Crystal	System	Functional	Remark	Result
amorphous In-Zn-O with In:Zn = 1:2	Zn atom (bonded to 4 O; 2.75 Å from the defect) at an O vacancy (charge +2; the missing O was bonded to 1 In and 3 Zn; nearest metals Zn at 2.3 Å, In at 2.4 Å, Zn at 2.8 Å, Zn at 2.9 Å and Zn at 3.0 Å)	HSE06 on r2SCAN geometries	such values missed their lab check; a learned potential made the glass	⁶⁷Zn quadrupole coupling constant (C_Q) 43.4 MHz
amorphous In-Zn-O with In:Zn = 1:5	Zn atom (bonded to 4 O at 1.95 to 2.03 Å), defect-free quenched configuration #6	LAK on r2SCAN geometries	such values missed their lab check; a learned potential made the glass	⁶⁷Zn quadrupole coupling constant (C_Q) 14.0 MHz
amorphous Ga-Zn-O with Ga:Zn = 1:5	Zn atom (bonded to 4 O; 3.96 Å from the defect) at an O vacancy holding one H (charge +1; as H on metal; the missing O was bonded to 1 Ga and 2 Zn; nearest metals Zn at 1.7 Å, Zn at 1.9 Å, Ga at 2.4 Å, Zn at 2.8 Å and Zn at 2.8 Å)	DFT-r2SCAN	such values missed their lab check; a learned potential made the glass	⁶⁷Zn quadrupole coupling constant (C_Q) 24.0 MHz; quadrupolar asymmetry 0.51
amorphous In-Ga-Zn oxide (In:Ga:Zn = 2:1:3)	Zn atom (bonded to 3 O at 1.81 to 2.02 Å), defect-free, quenched sample 5	r2SCAN with semicore states	such values missed their lab check; a learned potential made the glass	⁶⁷Zn quadrupole coupling constant (C_Q) 53.1 MHz